1. orthorhombic Pt5Cu7 (Cmmm): EAM (force field) V/N 12.6 Å3/atom